With r2SCAN on r2SCAN+rVV10 geometries, we obtain for the Al_Hf–V_O complex at the head-to-tail 90° (011) domain wall in orthorhombic Pca21 Hf₀.₅Zr₀.₅O₂ (a twin that exchanges b and c, by the operation (a,c,b), cations ordered in planes that alternate along a, charge +1, defect at (0, 0, 0) and (0.25, -0.25, -0.25) of the non-polar parent's cell, 3-fold O site, one defect per 75 Å² of wall, wall moving with oxygen staying in its cation tetrahedron) (remark: not checked against measurements) a total barrier to moving the same area of domain wall with no defect present of 0.054 eV.
Calculations on La-for-Hf substitution at the (010)-plane 180° ferroelectric domain wall in o-phase (Pca2_1) Hf₀.₅Zr₀.₅O₂ (with the tetragonal pattern kept and the polar layers in register, cations ordered in planes that alternate along c, at +1% biaxial strain across the polar axis, charge -1, defect at (0, 0, 0) of the non-polar parent's cell, one defect per 53 Å² of wall, wall moving with oxygen staying in its cation tetrahedron) with PBEsol on r2SCAN+rVV10 geometries (remark: not checked against measurements) yield a total barrier to moving the same area of domain wall with no defect present of 0.179 eV.
With r2SCAN on r2SCAN+rVV10 geometries, we obtain for O-site N at the (011) head-to-tail 90° domain boundary in ferroelectric Pca21 HfO₂ (a twin that exchanges b and c, by the operation (a,c,b), charge -1, defect at (0.25, 0.75, 0.25) of the non-polar parent's cell, O site 3-fold in one domain and 4-fold in the other, one defect per 74 Å² of wall, wall moving with oxygen staying in its cation tetrahedron) (remark: not checked against measurements) a total barrier to moving the same area of domain wall with no defect present of 0.064 eV.